[RPBE//rev-vdW-DF2] the reaction CCHO* + O* → CCO* + OH* on Ru(10-15): activation barrier from the separately adsorbed reactants = 2.22 eV
[RPBE//rev-vdW-DF2] reaction Mo(CH2CHCH2)Cp(CO)2* + H* → MoCp(CO)2* + CH3CHCH2* on Mo(110) (remark: only an estimate, as no saddle converged): activation barrier from the separately adsorbed reactants = 1.57 eV
[r²SCAN+rVV10//rev-vdW-DF2] reaction Rh(acac)3* + H* → Rh(acac)2* + Hacac* on Rh(111) precovered with 7.6 H per nm², 1.57 nm² cell, Hacac: acetylacetone (enol), acac: acetylacetonate (remark: the same calculation in rev-vdW-DF2 missed its lab check on clean surfaces' barriers; the barrier may be too high, as the path starts above the reactants' lowest state; the energy of spin polarization is rev-vdW-DF2's; DFT didn't follow the whole path; the slab's lower magnetic state isn't used): activation barrier from the separately adsorbed reactants = 2.31 eV
[RPBE//rev-vdW-DF2] the reaction Ir(MeCp)* + O* → Ir* + cyclo[C(CH3)(O)CHCHCHCH]* on Ir(111) (remark: the saddle is only one stage's, and another may be higher; a much lower path may exist; DFT didn't follow the whole path): activation barrier from the separately adsorbed reactants = 2.55 eV